Computed values

TaRu3 in No. 194, (0001) surface, thickness t = 8.7 Å by v2-sregTM (remark: doubtful) → DOS within ~0.2 eV of EF 0.963 states/eV per atom
Ag2In, (101) film, about 8 Å thick ({610} on the underlying cubic axes), with Sn for the outermost In by HISS (remark: doubtful) → DOS within ~0.2 eV of EF 0.293 states/eV per atom
HfPt2, thin film exposing the (101) face, t_film ≈ 13 Å, surface ∥ parent {301}_tet, Pd replacing the outermost Pt by optB86b-vdW → DOS within ~0.2 eV of EF 0.424 states/eV per atom
WPt5Zn4 in No. 123, (101) surface, thickness t = 5.5 Å by PBEsol → DOS within ~0.2 eV of EF 0.433 states/eV per atom
RuIrO4 in Cmmm, (010) surface, 12.6 Å film by LDA → DOS within ~0.2 eV of EF 0.579 states/eV per atom
Mg5AgIn4 in No. 123, (110) surface, thickness t = 6.9 Å by HSE06 → DOS within ~0.2 eV of EF 0.477 states/eV per atom
HfNb2Sn in No. 11, (010) surface, thickness t = 3.6 Å by r2SCAN → DOS within ~0.2 eV of EF 0.972 states/eV per atom
Sn2Si3C4Ge in Imm2 by r2SCAN+SOC → DOS within ~0.2 eV of EF 0.213 states/eV per atom
SrMg2AuGa in No. 107, (100) surface, thickness t = 8.9 Å by r2SCAN+SOC → DOS within ~0.2 eV of EF 0.678 states/eV per atom
PdPtSb2 in P-3m1, (10-10) surface, 14.3 Å film by PBEsol → DOS within ~0.2 eV of EF 0.489 states/eV per atom
Ir2Co5 in R-3m, (11-20) surface, 3.9 Å film by optB88-vdW → DOS within ~0.2 eV of EF 1.679 states/eV per atom, spin polarization around the Fermi energy -44.16 %, highest spin moment of any atom 1.861 μB
AuSnSb in No. 198, (001) surface, thickness t = 6.6 Å by r2SCAN (remark: doubtful: the cells may differ in a second way, such as a distortion that only some of them made, so their differences needn't come from the stated change) → DOS within ~0.2 eV of EF 0.253 states/eV per atom
NiAgCu4Al2 in No. 160 by SG4 → DOS within ~0.2 eV of EF 0.314 states/eV per atom
Ta3Nb4Rh in P4/mmm, (110) surface, 6.9 Å film by r2SCAN → DOS within ~0.2 eV of EF 1.260 states/eV per atom
Pt4B in No. 166, (0001) surface, thickness t = 10.5 Å by r2SCAN → DOS within ~0.2 eV of EF 0.669 states/eV per atom
Au2In in I4/mcm, (101) surface, 13.6 Å film by LDA (remark: doubtful) → DOS within ~0.2 eV of EF 0.331 states/eV per atom
NbNi2 in No. 63 by PBEsol → DOS within ~0.2 eV of EF 0.700 states/eV per atom, G_Hill 64.84 GPa, Hill-averaged Young's modulus 176.9 GPa, Poisson's ratio νH in the Hill approximation 0.364, vL (polycrystal) 5.773 km s⁻¹, shear sound speed (polycrystalline) 2.669 km s⁻¹
Mo2C in No. 58, (010) surface, thickness t = 5.2 Å by r2SCAN → DOS within ~0.2 eV of EF 0.853 states/eV per atom
CeO in Fm-3m by PBEsol → DOS within ~0.2 eV of EF 1.434 states/eV per atom, ⟨vF⟩ 1.732 10⁵ m/s
La4Sc in I4/mmm, (101) surface, 7.2 Å film by PBEsol → DOS within ~0.2 eV of EF 1.585 states/eV per atom
Pd4Au5 in No. 139, (100) surface, thickness t = 8.5 Å by HISS → DOS within ~0.2 eV of EF 0.342 states/eV per atom
Zr2AlSi2, (100) film, about 8 Å thick (on the ordered crystal's own axes) by MS-PBEl → DOS within ~0.2 eV of EF 0.498 states/eV per atom
Ir3Ni in No. 187, (11-20) surface, thickness t = 8.1 Å by PBEsol → DOS within ~0.2 eV of EF 1.369 states/eV per atom
VSnS4 in No. 74, (110) surface, thickness t = 7.4 Å by LDA → DOS within ~0.2 eV of EF 0.406 states/eV per atom, highest spin moment of any atom 1.251 μB
PdAuSn6Sb2, (100) film, about 12 Å thick (on the ordered crystal's own axes) by HSE06 → DOS within ~0.2 eV of EF 0.344 states/eV per atom
CoAg3Cu2 in No. 12 by HSE06 → DOS within ~0.2 eV of EF 0.232 states/eV per atom, spin polarization around the Fermi energy -6.59 %, highest spin moment of any atom 1.977 μB
TiFeP in No. 62, (001) surface, thickness t = 6.7 Å by r2SCAN (remark: doubtful) → DOS within ~0.2 eV of EF 0.502 states/eV per atom, spin polarization around the Fermi energy -0.40 %, highest spin moment of any atom 2.720 μB
GaSnBi, thin film exposing the (110) face, ≈12 Å thick, Ga → In substitution at the outermost Ga sites by HSE06 → DOS within ~0.2 eV of EF 0.405 states/eV per atom
IrSn4, thin film exposing the (100) face, ≈13 Å thick, Sn → Ga substitution at the outermost Sn sites by HSE06 (remark: doubtful) → DOS within ~0.2 eV of EF 0.458 states/eV per atom
ZrNb2C2, (100) film, about 10 Å thick (on the ordered crystal's own axes) by PBEsol → DOS within ~0.2 eV of EF 0.447 states/eV per atom
La2Pd6P in No. 166 by HISS → DOS within ~0.2 eV of EF 0.350 states/eV per atom
ZrPd2Ag in P4/mmm by HSE03 → DOS within ~0.2 eV of EF 0.278 states/eV per atom, ⟨vF⟩ 7.364 10⁵ m/s